Computed values

r2SCAN+rVV10 run on hydrogenated amorphous silicon carbon nitride (SiCN:H) with 21 at.% H (model composition Si46N32C26H28), reaction Si-C + HF → Si-F + H-C of one molecule with one Si-C bond, cleavage product of one typical scissile bond (1.91 Å), from attack at Si bearing 2 N and 2 C, leaving-group C attached to 1 H and 3 Si at 97°, 112° and 127° to the original bond (remark: the glass is a bond-switching model) finished: distance between the attacked Si and the leaving C = 2.96 Å, separation between the Si under attack and the incoming molecule's F = 1.65 Å, F–H distance (F from the molecule, H the transferred atom) = 2.20 Å, distance between the leaving-group carbon and the transferring hydrogen = 1.09 Å
r2SCAN+rVV10 run on hydrogenated amorphous silicon carbon nitride (SiCN:H) with 39 at.% H (model composition Si36N22C28H54), reaction Si-CH3 + H2 → Si-H + CH4 of one molecule with one Si-CH3 bond, at one 1.87 Å bond picked as typical, with the attacked Si bonded to 1 H and 3 C, and the leaving C to 3 H and 1 Si at angles of 105°, 113° and 114° to the bond, with the molecule beside it, before it reacts (remark: the glass is a bond-switching model) finished: distance between the attacked Si and the leaving C = 1.87 Å, Si–H distance (attacked atom to the molecule's attacking atom) = 4.81 Å, H(attacking)–H(transferred) distance = 0.75 Å, distance between the leaving-group carbon and the transferring hydrogen = 4.11 Å